With r2SCAN, against HSE06's band edges, we obtain for the lithium vacancy in β-lithium gallate an acceptor ionisation energy (EA − EV) of 1.79 eV and an energy separation between the deepest defect level and the nearest band edge of 1.79 eV.

Calculations on substitutional nitrogen on the sulfur site in monoclinic Ag2CdSiSe2S2 (C2) with r2SCAN, against HSE06's band edges yield an acceptor ionisation energy (EA − EV) of 0.68 eV and an energy separation between the deepest defect level and the nearest band edge of 0.68 eV.

Calculations on Cd on Ga's site in GaAl7N8 (Cm) with r2SCAN, against HSE06's band edges yield an acceptor ionisation energy (EA − EV) of 1.30 eV, an energy separation between the deepest defect level and the nearest band edge of 1.30 eV, a peak emission energy Eem of the defect of 3.44 eV and a defect capture barrier Eb (classical) of 6.08 eV.

Calculations on substitutional strontium on the aluminum site in orthorhombic InAlN2 (Pmc21) with r2SCAN, against HSE06's band edges yield an acceptor ionisation energy (EA − EV) of 1.01 eV and an energy separation between the deepest defect level and the nearest band edge of 1.01 eV.

Calculations on phosphorus in an interstitial position in tetragonal SnGe2Si (I-42d) with a hydrogen-like model (on r2SCAN's band mass) (remark: a hydrogen-like estimate) yield an acceptor ionisation energy (EA − EV) of 0.01 eV and an energy separation between the deepest defect level and the nearest band edge of 0.01 eV.

With r2SCAN, against HSE06's band edges, we obtain for Sc on Ti's site in Ruddlesden-Popper Sr2TiO4 (I4/mmm) an acceptor ionisation energy (EA − EV) of 0.71 eV and an energy separation between the deepest defect level and the nearest band edge of 0.71 eV.

Calculations on substitutional cobalt on the arsenic site in monoclinic BiAsTe3 (P21/m) with r2SCAN+rVV10, against HSE06's band edges yield an acceptor ionisation energy (EA − EV) of 0.57 eV and an energy separation between the deepest defect level and the nearest band edge of 0.30 eV.

Calculations on substitutional phosphorus on the oxygen site in orthorhombic CaO3 (Aea2) with r2SCAN, against HSE06's band edges yield an acceptor ionisation energy (EA − EV) of 1.63 eV and an energy separation between the deepest defect level and the nearest band edge of 1.63 eV.